Task: estimate the r2SCAN+rVV10//rev-vdW-DF2 result for CHCHCHC(CH)CHC on O/Ru(0001) at an O precoverage of 3.9 atoms/nm² (1.02 nm² cell) (remark: the same calculation in rev-vdW-DF2 missed its lab check on clean surfaces; the layer rearranges into a higher form than its reference, and a lower one may exist).
Answer: E_f (vs. CH4(g), H2(g)) 7.76 eV and change in adsorption energy relative to the clean surface (positive = weaker binding) 1.25 eV

Task: estimate the optB88-vdW//rev-vdW-DF2 result for CH3C(C)CH2 adsorbed on the Al-terminated (110) surface of γ-TiAl (remark: the same calculation in rev-vdW-DF2 missed its lab check).
Answer: E_f (vs. CH4(g), H2(g)) 3.48 eV